## initially clean Cu(110) surface with Br at a coverage of 8.4 × 10¹⁴ cm⁻², recoil ejection of Br from the surface, Br sitting 0.16 Å below the top atom, 5-fold coordinated to substrate Cu, one run after a 3.157 eV kick straight out along the normal, lateral cell area 0.72 nm², 0 K
r²SCAN molecular dynamics results
remark: may be off, as the trajectory didn't conserve energy well
force pulling the Br back (at 21.55 fs): 1.24 eV/Å
force pulling the Br back (at 39.99 fs): 1.25 eV/Å
force pulling the Br back (at 65.42 fs): 1.04 eV/Å
force pulling the Br back (at 95.85 fs): 0.80 eV/Å
force pulling the Br back (at 125.35 fs): 0.59 eV/Å
force pulling the Br back (at 167.2 fs): 0.36 eV/Å

## amorphous HfO2 slab, bare before 7.5 HBr per nm² were added, recoil ejection of Br from the surface, kick along the outward normal to the Br atom, which has no covalent bonds to the surface and lies 2.23 Å below the highest atom, 1.19 nm² cell at 0 K, one trajectory after a recoil of 5.44 eV
r²SCAN molecular dynamics results
remark: a learned potential made the glass
force pulling the Br back (at 119.8 fs): 0.51 eV/Å
force pulling the Br back (at 142.3 fs): 0.37 eV/Å
force pulling the Br back (at 164.8 fs): 0.27 eV/Å